First-principles data

TaTcIrAl intermetallic in P4$_{2}$/mmc, no. 131 by GGA-PBEsol => density of states within about 0.4 eV of the Fermi level 0.173 states/eV per atom, energy relative to the F-43m order 47.61 meV/atom